MACE-MPA-0 (machine-learned potential) predicts that Cu substituting for Pt in LaPt4Zn (F-43m) (1 in 16) has a substitution energy of 0.29 eV.
r2SCAN predicts that Li3Ce2C4O12F (P63/mmc) (remark: doubtful: it includes the strain energy of another functional's geometry) has a formation energy of -2.34 eV per atom.
MS-PBEl gives a neutral Hf antisite on the Co site (9-fold site) in HfCoAl (P31m) (27-atom cell) a density of states within about 0.4 eV of the Fermi level of 0.628 states/eV per atom.
r2SCAN predicts that the (010) face of Y7Pt2Se2 (Imm2) (22.6 Å film) has a density of states within about 0.2 eV of the Fermi level of 0.849 states/eV per atom.
LDA gives Hg2GeSiP4 (I-4) an elastic constant C33 of 119.6 GPa, an elastic constant C44 of 58.06 GPa, a highest zone-centre vibration of the computed cell of 471.7 cm⁻¹, a Poisson's ratio (Hill average) of 0.289, a longitudinal speed of sound in a polycrystal of 4.882 km/s and a transverse speed of sound in a polycrystal of 2.660 km/s.
HSE06 predicts that a neutral H interstitial defect in Zn3GaO4 (I-42m) (32-atom cell, from the pure elements) (remark: doubtful: it includes the strain energy of another functional's geometry) has a formation energy of 0.17 eV.
BEEF-vdW gives a (110)-cut slab of Ni4Zn (about 12 Å thick ({210} on the underlying cubic axes), with Pt for the outermost Ni) a net magnetic moment of 0.28 μB per atom.
LDA predicts that a neutral Nb vacancy (next to 4 Nb and 4 V) in Nb3V (Fm-3m) (32-atom cell, V-rich) (remark: doubtful: it includes the strain energy of another functional's geometry) has a formation energy of 3.32 eV.
LDA gives a neutral Ga antisite on the As site (site 4 of 6) in In6GaPAs6 (Imm2) (28-atom cell, from the pure elements) a formation energy of 1.69 eV.
PBEsol predicts that the (11-20) face of Ge4C (R-3m) (7.4 Å film) has a surface energy of 0.75 J/m².
HSE06 gives CuI2O6 (P21) (remark: doubtful) a theoretical widest gap near the Fermi level of 3.517 eV.
r2SCAN predicts that a neutral vacancy on the As sublattice (site 1 of 3) in GaAl5P3As3 (Pm) (24-atom cell) has a mean outward shift of the defect site's first shell of neighbours of -0.164 Å and a largest shift of a host atom of 0.301 Å.
HSE06 gives a freestanding sheet of CoCl3 (C2/m) (3 layers) an ionization potential of 8.29 eV.
r²SCAN-L gives Ca2Pt2SiGe5 (Amm2) a density of states within about 0.4 eV of the Fermi level of 0.320 states/eV per atom.
PET-OMat-S (machine-learned potential) predicts that Y4SbP2Bi (P4/mmm) has a shear modulus (Hill average) of 40.51 GPa, a Young's modulus (Hill average) of 101.3 GPa, a highest zone-centre vibration of the computed cell of 202.3 cm⁻¹, an energy of mixing from Y4Sb3Bi and Y4P3Bi in the Pm-3m structure of 48.82 meV/atom, a Poisson's ratio (Hill average) of 0.250 and a longitudinal speed of sound in a polycrystal of 4.589 km/s.
r2SCAN predicts that a neutral Ir vacancy in Ti2IrGe2 (P4/mnc) (40-atom cell, from the pure elements) has a formation energy of 2.08 eV.